Simulation summary

compound & case & theory & length of the reacting C–H bond in the transition-state structure [Å] & length of the reacting H–Ru bond in the transition-state structure [Å] & length of the reacting C–Ru bond in the transition-state structure [Å] \\
\hline
bare Ru(0001) & reaction HfCp2Me2 → C12H15Hf* + H* (by C-H scission; HfCp2Me2 = bis(cyclopentadienyl)dimethylhafnium) at a full inhibitor layer of bis(dimethylamino)dimethylsilane (bound by SiMe2(NMe2)2 → SiC6H17N2* + ½ H2; 1.9 per nm²), less one molecule per cell,, 1.57 nm² cell & r2SCAN+rVV10 & 1.45 & 1.69 & 2.10 \\